DFT results

(112̄0) CdZn₄Se₄Te surface (R3m), 4.1 Å slab
functional: hybrid DFT (HSE06)
calculated band-gap energy: 3.23 eV

(101) KTlCl₄ surface (I4₁/a), 12.6 Å slab
functional: hybrid DFT (HSE06)
calculated minimum direct energy gap: 4.031 eV

Pd₆SnTe₂ (I4mm)
functional: hybrid DFT (HSE06)
remark: doubtful: it includes the strain energy of another functional's geometry
E_f: -0.60 eV atom⁻¹

Sc₃Ru₂Au (P4/mmm)
functional: r2SCAN+SOC
density of electronic states g(E) within roughly 0.2 eV on either side of the Fermi level: 0.352 states/eV per atom